Calculated properties

## BeZn3S4 (I-42m)
HSE06+BSE results
index of refraction at 589 nm (excitons included): 2.539